According to r²SCAN+rVV10, the reaction MeOH → OMe* + H* (dissociative adsorption) on bare β-Si3N4(0001) (1.50 nm² cell) (remark: this method missed its lab check on barriers; no saddle was found; the barrier from the intact adsorbed state is unknown) has an activation barrier (from the start of the path) of 0.00 eV. At the HSE06-D3(BJ)//r²SCAN+rVV10 level, the reaction aniline → NHPh* + H* (by N-H scission, opening one of the surface's Si-O bonds) on α-cristobalite SiO2(101) with 4.9 single silanols per nm² (1.63 nm² cell) (remark: r2SCAN+rVV10 missed its lab check on barriers) shows a transition-state energy relative to the adsorbed state of 2.16 eV and a ΔE‡ relative to the separated reactants of 1.24 eV. At the rev-vdW-DF2//r²SCAN+rVV10 level, the reaction Ru(EtCp)2 → C14H17Ru* + H* (by C-H scission, on the surface's metal atoms; Ru(EtCp)2 = bis(ethylcyclopentadienyl)ruthenium) at a full inhibitor layer of butylamine (bound by BuNH2 → C4H10N* + ½ H2; 5.6 per nm²) on pristine TiN(100) (1.78 nm² cell) (remark: not checked against measurements; a higher saddle may lie on the way; from a constrained structure, not a true saddle; its electronic state is in doubt; other bonds change too) shows a transition-state energy relative to the adsorbed state of 2.98 eV. At the rev-vdW-DF2//r²SCAN+rVV10 level, the etch step (*Ge)2(*SiF)GeF + HF(g) → (*Ge)(*SiF)GeF2 + *GeH (HF breaking the Ge-Ge back bond) on Si0.5Ge0.5(100)-(2×1), with one F on each dimer atom (1.22 nm² cell) (remark: r2SCAN+rVV10 missed its lab check on barriers; one random arrangement of the alloy) shows an intrinsic barrier from the adsorbed state of 1.61 eV, a saddle-point energy relative to the separated reactants of 1.11 eV and an activation barrier in the reverse direction of 0.98 eV. According to RPBE//r²SCAN+rVV10, the reaction BH3(g) → BH2* + H* (dissociative adsorption) at the two atoms of one dimer (bare Si and bare Si) on otherwise Br-passivated Si(001)-2×1 surface (2.36 nm² cell) (remark: r2SCAN+rVV10 missed its lab check on barriers; a higher saddle may lie on the way; the saddle covers only a later part of the step) has an activation energy from the start of the reaction path of 0.05 eV, a ΔE_TS with reactants at infinite separation as reference of -1.60 eV and a ΔE‡_rev of 0.06 eV. At the r²SCAN+rVV10 level, the etch step *In + *OH + HBr(g) → *In-Br + H2O(g) (HBr turning OH into H2O, with its Br going to In) on amorphous InGaZnO4 (6.9 OH/nm²) (1.16 nm² cell) (remark: not checked against measurements; no saddle was found; one patch of a glass that a learned potential made; the barrier from the intact adsorbed state is unknown; the surface is metastable, as it has a lower form) shows an activation energy from the initial state of 0.00 eV and a largest cumulative energy rise from any state to a later one on the reaction and desorption pathway of 0.44 eV. At the RPBE//r²SCAN+rVV10 level, the reaction O-H* + MgCp2 → O-Mg(C5H5)* + CpH (first ligand exchange) on hydroxylated α-Al2O3(0001), with 15.3 bridging OH per nm² (1.37 nm² cell) (remark: r2SCAN+rVV10 missed its lab check on barriers; a higher saddle may lie on the way) shows a forward reaction barrier from the adsorbed state of 0.49 eV, a ΔE_TS with reactants at infinite separation as reference of 0.92 eV, a reverse activation barrier with an intermediate as starting state of 0.67 eV and a max(E_j − E_i) over all states i and later states j of the reaction path, including the desorbed state of 0.92 eV. According to r²SCAN+rVV10, the reaction H2 → H* + H* on W (110), bare (1.13 nm² cell) (remark: this method missed its lab check on barriers; the adsorbed molecule has a nearly broken bond) has a transition-state energy relative to the adsorbed state of 0.03 eV. At the HSE06-D3(BJ)//r²SCAN+rVV10 level, the reaction HfCl4 → HfCl3* + Cl* (dissociative adsorption) on bare β-Ga2O3(010) (1.37 nm² cell) (remark: r2SCAN+rVV10 missed its lab check on barriers) shows a forward reaction barrier from the adsorbed state of 0.16 eV, a ΔE_TS with reactants at infinite separation as reference of -3.88 eV and a ΔE‡_rev of 0.37 eV. At the HSE06-D3(BJ)//r²SCAN+rVV10 level, the ligand transfer F* + BCl3 → Cl* + BFCl2, which hands Cl to a top Zr atom (originally bonded to 5 F and 3 O; already with 2 Cl in place of as many F) on fluorinated m-ZrO2(-111) with 18.0 F/nm² (1.33 nm² cell) (remark: r2SCAN+rVV10 missed its lab check on barriers; a surface atom is also pulled from its site; the starting surface has a lower form; the surface is metastable, as it has a lower form) shows an intrinsic barrier from the adsorbed state of 0.91 eV, a saddle-point energy relative to the separated reactants of 0.33 eV, a backward barrier from the adsorbed product state of 0.69 eV and a largest cumulative energy rise from any state to a later one on the reaction and desorption pathway of 0.91 eV. According to ωB97M-V//r²SCAN+rVV10, the reaction HfCp(NMe2)3 → Hf(C5H5)(NMe2)2* + NMe2* (HfCp(NMe2)3 = (cyclopentadienyl)tris(dimethylamido)hafnium) on OH-terminated amorphous Ta2O5 (4.7 OH nm⁻²) (1.27 nm² cell) (remark: r2SCAN+rVV10 missed its lab check on barriers; one patch of a glass that a learned potential made; the slab has a lower form) has a transition-state energy relative to the adsorbed state of 0.37 eV and a ΔE‡ relative to the separated reactants of -1.84 eV. At the r²SCAN on r²SCAN+rVV10 geometries level, the reaction B-N + NH3 → B-NH2 + H-N of one molecule with one B-N bond in amorphous sp²-bonded BN (at the bond with the lowest transition state found) (remark: barely checked against measurements; the glass is a bond-switching model; probably about 0.2 eV too low, to judge by coupled cluster on molecules) shows an E_TS − E(lowest state of the molecule beside the bond) of 0.24 eV. According to rev-vdW-DF2//r²SCAN+rVV10, the etch step PF3(g) → F (on 3 Sr and 1 Ti) + PF2 (on 1 O and 2 Sr) (PF3 breaking its P-F bond) on (001)-oriented tetragonal SrTiO3 with a clean SrO-terminated surface (1.21 nm² cell) (remark: not checked against measurements; the path starts from an adduct; the saddle covers only a later part of the step; the saddle may be that of another motion) has an activation energy from the initial state of 0.04 eV, a saddle-point energy relative to the separated reactants of -2.60 eV and an effective activation energy E_a,eff (largest uphill climb from any state to a later one) of 0.04 eV. According to r²SCAN on r²SCAN+rVV10 geometries, the reaction Hf-O + CH3OH → Hf-OCH3 + H-O of one molecule with one Hf-O bond in vitreous HfO2 (at one 2.2 Å bond picked as typical, with the attacked Hf bonded to 8 O, and the leaving O to 3 Hf at angles of 103° and 144° to the bond) (remark: barely checked against measurements; a learned potential made the glass; other bonds change too; probably about 0.2 eV too low, to judge by coupled cluster on molecules; the search is unsure in glasses with a metal; includes the molecule's move from another atom, where it may react more easily; the attacked bond doesn't fully break) has an E_TS − E(lowest state of the molecule beside the bond) of 2.06 eV. At the r²SCAN+rVV10 level, the ligand transfer Cl* + Sn(acac)2 → acac* + SnCl(acac), which hands acac to a top Mg atom (originally bonded to 5 Cl) on (10-14) MgCl2 (1.56 nm² cell) (remark: this method missed its lab check on barriers; a lower path may exist) shows an intrinsic barrier from the adsorbed state of 0.65 eV, a saddle-point energy relative to the separated reactants of -1.04 eV, an E_TS − E_intermediate for the reverse step of 0.38 eV and a largest cumulative energy rise from any state to a later one on the reaction and desorption pathway of 1.09 eV. At the HSE06-D3(BJ)//r²SCAN+rVV10 level, the reaction O-H* + HfCl4 → O-HfCl3* + HCl (first ligand exchange) on rutile SnO2(110), hydroxylated with 4.7 terminal OH/nm² and 4.7 bridging OH/nm² (1.29 nm² cell) (remark: r2SCAN+rVV10 missed its lab check on barriers; a higher saddle may lie on the way; a more strongly bound state lies off this path; sensitive to the slab's thickness) shows a forward reaction barrier from the adsorbed state of 0.70 eV and a max(E_j − E_i) over all states i and later states j of the reaction path, including the desorbed state of 0.96 eV. At the rev-vdW-DF2//r²SCAN+rVV10 level, the etch step (*Ge)2(*GeH)GeF + HF(g) + H2O(g) → (*Ge)(*GeH)GeF2 + *GeH + H2O(g) (HF breaking the Ge-Ge back bond, with H2O as the proton's relay) on Ge(100)-(2×1), with one H on each dimer atom (1.28 nm² cell) (remark: r2SCAN+rVV10 missed its lab check on barriers) shows a ΔE‡ relative to the adsorbed reactants of 1.56 eV, a saddle-point energy relative to the separated-reactant asymptote of 0.55 eV and a backward barrier from the surface-bound products of 0.90 eV.